Simulation summary

[PBEsol] CaRuCuSi2 (calcium ruthenium copper silicide), (100)-oriented film, ~8 Å thick: length of lattice vector a = 3.980 angstrom, lattice constant b = 10.10 angstrom, average nearest-neighbour interatomic distance = 2.455 angstrom, vertical height h between the lowest and highest atoms = 6.356 angstrom
[PET-OMAD-S (machine-learned potential)] Sr3PbTe4 (strontium lead telluride) (P4/mmm, No. 123): atomic volume = 35.5 A^3/atom
[r2SCAN] Co5Pt2Ni (R3m): D(E) averaged from about 0.4 eV below to about 0.4 eV above E_F = 0.909 states/eV per atom, spin polarization near E_F = -64.95 %, maximum atom-resolved spin moment = 2.076 μ_B
[SevenNet-0 (machine-learned potential)] Tl6Cd2BiSb (Pm) (remark: doubtful: it relaxed to a cell whose proportions differ from the given one's by over 8%): bulk elastic modulus = 25 GPa
[r2SCAN] Pt3Ge2 (platinum germanide) (Cmcm, No. 63): D(E) averaged from about 0.4 eV below to about 0.4 eV above E_F = 0.377 states/eV per atom
[r2SCAN] TiMnSb (Pnma), (100) surface, 13.4 Å film (remark: doubtful): D(E) averaged from about 0.2 eV below to about 0.2 eV above E_F = 0.475 states/eV per atom, spin polarization near E_F = -57.31 %, maximum atom-resolved spin moment = 3.564 μ_B
[HSE06] ordered Sr0.2Ca0.8O (C2/m, No. 12): length of lattice vector a = 11.43 angstrom, lattice constant b = 3.442 angstrom, unit-cell parameter c = 8.453 angstrom, ρ_calc = 3.762 g/cm³, average nearest-neighbour interatomic distance = 2.380 angstrom, conventional-cell β = 119.5 °
[PBEsol] Hf3Zr3TiN7 (I4mm): D(E) averaged from about 0.4 eV below to about 0.4 eV above E_F = 0.336 states/eV per atom
[LDA] Mg3Zn3S4Se2 (P3m1, No. 156), Sb(Zn) (site 2 of 3), 1/12 substitution (remark: doubtful: the moment doesn't fit the electron count, so bands are partly filled on this k-mesh): calculated largest spacing between adjacent energy levels near the Fermi level = 0.740 eV, calculated energy gap between occupied and unoccupied states = 0.000 eV
[PET-OMat-S (machine-learned potential)] intermetallic Hf4Pt4Zn3Cd (P-1, No. 2): S-wave velocity of the polycrystalline material = 1.988 km/s, Debye temperature from elastic constants = 254.6 K
[PBEsol] intermetallic CoPt2Cu2 (R-3m, No. 166): bulk elastic modulus = 223 GPa
[LDA] (11-20) Sr2CN2F2 surface (P-3m1, No. 164), d_slab = 8.0 Å (remark: doubtful: it includes the strain energy of another functional's geometry): surface energy γ = 0.63 J/m2